| compound | symmetry | functional | transverse acoustic velocity v$_{T}$ in polycrystalline form [km/s] | Debye temperature derived from elastic moduli [K] |
|---|---|---|---|---|
| Sr$_{2}$CaCr$_{3}$Ni$_{3}$P$_{6}$ | F222 | MACE-MPA-0 (machine-learned potential) | 2.526 | 325.6 |
| MnFePtAl$_{3}$ | I4/mmm | PET-OMat-S (machine-learned potential) | 2.474 | 353.3 |